DFT results

According to r2SCAN+D3(BJ), ZrSnSe₄ (space group P3̄m1) has a lowest optical phonon at the zone centre (negative if imaginary) of 22.53 cm⁻¹.
According to SevenNet-l3i5 (machine-learned potential), KBiF₄ (space group R3̄m) has a lowest optical phonon at the zone centre (negative if imaginary) of 13.51 cm⁻¹.
At the DFT (PBEsol) level, cubic silver oxide (biaxial ε_∥ = -0.8%, (001) plane) shows a lowest optical phonon at the zone centre (negative if imaginary) of 42.79 cm⁻¹.
According to PET-OMAD-S (machine-learned potential), InSc₃AlN₅ (space group Cm) has a lowest optical phonon at the zone centre (negative if imaginary) of 143.8 cm⁻¹.
According to DFT (PBEsol), MgZnO₂ (space group C2/m) (uniaxial strain ∥ [010]: +1%) has a lowest optical phonon at the zone centre (negative if imaginary) of 122.8 cm⁻¹, a mean electronic relative permittivity of 4.280 and a long-wavelength refractive index (mean over directions) of 2.069.
According to PET-OMat-S (machine-learned potential), an isolated sheet of TiSe₂ (titanium diselenide) has a lowest optical phonon at the zone centre (negative if imaginary) of 52.30 cm⁻¹.
At the DFT (PBE) level, ScAlN₂ (space group Pmmn) shows a lowest optical phonon at the zone centre (negative if imaginary) of 112.6 cm⁻¹.
At the DFT-LDA level, Nb₃ReS₈ (space group R3m) shows a lowest optical phonon at the zone centre (negative if imaginary) of 132.7 cm⁻¹.
According to DFT (PBEsol), GaAlP₂ (space group R3m) (under 3 GPa) has a lowest optical phonon at the zone centre (negative if imaginary) of 82.88 cm⁻¹.
At the MACE-MPA-0 (machine-learned potential) level, CaZnO₂ (space group Cm) shows a lowest optical phonon at the zone centre (negative if imaginary) of 84.45 cm⁻¹.
According to DFT-LDA, ZrGe₃O₈ (space group P2/m) has a lowest optical phonon at the zone centre (negative if imaginary) of 132.1 cm⁻¹, a mean electronic relative permittivity of 4.666 and a long-wavelength refractive index (mean over directions) of 2.160.
At the MACE-MPA-0 (machine-learned potential) level, V₃InN₄ (space group Pm3̄m) (remark: not the ground state) shows a lowest optical phonon at the zone centre (negative if imaginary) of -163.6 cm⁻¹.